Calculated properties

Calculations on a neutral hydrogen interstitial in Ag2PO4 (#139) (pure-element reservoirs, 28-atom supercell) with HSE (remark: doubtful: it includes the strain energy of another functional's geometry) yield a formation energy of -2.56 eV.